Calculated properties

According to ωB97M-V//r²SCAN+rVV10, NF3 adsorbed on amorphous HfO2 with 6.7 F per nm² (coverage 0.84 per nm², intact) (remark: not checked against measurements; one small patch, and a learned potential made the glass; the surface is metastable, as it has a lower form; at best metastable, as a reacted form is lower in r2SCAN+rVV10) has an electronic adsorption energy ΔE<sub>ads</sub>, exothermic negative of -0.52 eV.